With PBEsol + non-self-consistent spin-orbit coupling on rescaled r2SCAN geometries, we obtain for a free-standing 1.14 nm thick (001) film of TaP (space group I4$_{1}$md, #109) (8 atomic planes, different top and bottom terminations (top: Ta), 300 K, current flow in the better-conducting in-plane ⟨100⟩ direction) (remark: not checked against measurements; functionals differ widely on its moments) a width-normalised ballistic conductance for a chemical potential shift of -0.2 eV of 7.80 G₀/nm, a width-normalised ballistic conductance for a chemical potential shift of -0.1 eV of 9.28 G₀/nm, a width-normalised ballistic conductance for a chemical potential shift of +0.1 eV of 8.55 G₀/nm and a width-normalised ballistic conductance for a chemical potential shift of +0.2 eV of 7.00 G₀/nm.
With HSE06 on r2SCAN+rVV10 geometries, we obtain for polar orthorhombic (Pca21) ZrO$_{2}$ with Ge on 6.25% of the cation sites (ε$_{xx}$ = ε$_{yy}$ = -1% referred to the polar phase's (001) plane, this phase's own lowest-energy orientation, one SQS realization, Zr$_{30}$Ge$_{2}$O$_{64}$) (remark: not checked against measurements) a calculated bandgap (counting any defect levels) of 5.41 eV.
With LAK on r2SCAN geometries, we obtain for an O atom (bonded to 4 In; 2.95 Å from the defect) at interstitial H (charge -1; as a hydroxyl; nearest metals In at 2.6 Å, In at 2.7 Å, In at 3.0 Å, In at 3.1 Å and In at 3.2 Å) in In$_{2}$O$_{3}$ in the amorphous phase (remark: such values missed their lab check; a learned potential made the glass; it may ionize in a larger cell; metals trap two of the electrons, and in HSE06 such forms are almost never as stable as charge +1; includes a lasting rearrangement of the glass) a ¹⁷O C_Q of -1.00 MHz.
With ωB97M-V//ωB97X-D3(BJ), we obtain for gaseous AlMeI⁻ (anion of: iodo(methyl)aluminium) a multiplicity of the electronic ground state of 1.
With r2SCAN+rVV10, we obtain for the reaction Si-O + H2O → Si-OH + H-O of one molecule with one Si-O bond in Na$_{2}$Si$_{2}$O$_{5}$ glass (at one 1.57 Å bond picked for a low transition state, with the attacked Si bonded to 4 O, and the leaving O to 1 Si and 3 Na at angles of 119°, 119° and 120° to the bond, with the molecule beside it, before it reacts) (remark: a learned potential made the glass; other bonds change too) a d(Si–O) between the attacked and leaving atoms of 1.56 Å, a distance between the attacked Si and the O of the molecule of 3.42 Å, an internuclear distance r from the transferred H to the O of the attacking molecule of 0.97 Å and an internuclear distance r from the migrating H to the leaving-group O of 3.17 Å.
Calculations on the reaction Ti(N(CH3)2)2Cl2* + AlH3* → Ti(N(CH3)2)2Cl* + AlH3Cl* on Al-terminated Al3Ti(110) with RPBE//rev-vdW-DF2 (remark: this method puts whole depositions too far uphill) yield a surface reaction energy ΔE, each adsorbate in its own cell of -0.24 eV.
Calculations on the gas-phase ion-pair dissociation e⁻ + FeF$_{3}$ → FeF$_{2}$⁺ + F⁻ + e⁻ with r2SCAN-D4//ωB97X-D3(BJ) (remark: not checked against measurements) yield a thermodynamic threshold (T = 0 K) of 11.03 eV.
With r2SCAN+rVV10, we obtain for the reaction O-H* + HfI4 → O-HfI3* + HI at a full inhibitor layer of bis(dimethylamino)dimethylsilane (bound by SiMe2(NMe2)2 + H* → SiC4H12N* + C2H7N; 2.1 per nm²), less one molecule per cell, on OH-terminated amorphous SiO$_{2}$ (4.1 OH nm⁻²) (1.45 nm² supercell) (remark: not checked against measurements; one patch of a glass that a learned potential made; the reference layer relaxed to a lower form; the separated products may be too high; the slab has a lower form) a ΔE, separated reactants → separated products of -0.32 eV.
Calculations on the isolated neutral Sr–Hf diatomic system (lowest-energy electronic solution found) with scalar-relativistic r2SCAN yield a HOMO eigenvalue at an interatomic distance of 0.8 Å of -4.54 eV, a HOMO eigenvalue at an interatomic distance of 0.9 Å of -4.35 eV, a HOMO eigenvalue at an interatomic distance of 1 Å of -3.90 eV, a HOMO eigenvalue at an interatomic distance of 1.1 Å of -4.24 eV, a HOMO eigenvalue at an interatomic distance of 1.2 Å of -3.64 eV and a HOMO eigenvalue at an interatomic distance of 1.3 Å of -3.78 eV.
Calculations on H_i in amorphous Ga$_{2}$O$_{3}$ (number of atoms: 180, sample index: 8, Fermi level: CBM, reference: ½H$_{2}$) with HSE06 (relaxed in HSE06) (remark: a learned potential made the glass; not checked against measurements) yield a formation energy of the energetically most favourable site, charge +1 of 0.02 eV and a lowest formation energy over sites at charge -1, considering only hydride configurations at -1 of 0.20 eV.
Calculations on Ir (space group Fm-3m) (in hydrostatic tension) with r2SCAN (remark: past the first instability in r2SCAN) yield a frequency of the softest non-translational phonon mode in a small supercell under 8% mean linear strain (negative values denote imaginary modes) of -1.10 THz and a frequency of the softest non-translational phonon mode in a small supercell under 10% mean linear strain (negative values denote imaginary modes) of -2.01 THz.
With scalar-relativistic r2SCAN, we obtain for an isolated pair of neutral Ba and W atoms (lowest electronic state found) a HOMO eigenvalue at an interatomic distance of 0.9 Å of -4.61 eV, a HOMO eigenvalue at an interatomic distance of 1 Å of -4.48 eV, a HOMO eigenvalue at an interatomic distance of 1.1 Å of -4.49 eV, a HOMO eigenvalue at an interatomic distance of 1.2 Å of -4.17 eV, a HOMO eigenvalue at an interatomic distance of 1.3 Å of -4.49 eV and a HOMO eigenvalue at an interatomic distance of 1.4 Å of -3.57 eV.